Computed values

According to HSE06 on r²SCAN geometries, an O atom (bonded to 1 Ga and 2 Zn; 3.14 Å from the defect) at an O vacancy holding one H (charge -1; as H on metal; the missing O was bonded to 2 Ga and 2 Zn; nearest metals Ga at 1.3 Å, Zn at 1.8 Å, Zn at 2.1 Å, Zn at 3.2 Å and Zn at 3.4 Å) in amorphous gallium zinc oxide with an atomic Ga:Zn ratio of 1:1 (remark: such values missed their lab check; a learned potential made the glass; metals trap two of the electrons, and in HSE06 such forms are almost never as stable as charge +1) has a quadrupole coupling C_Q of ¹⁷O of 5.04 MHz.